Simulation summary

As2 O2 S1 (P1), P1 order with 67% unlike pairs by PBEsol+D3(BJ) (remark: doubtful: it includes the strain energy of another functional's geometry) => energy relative to the C2 order -12.63 meV/atom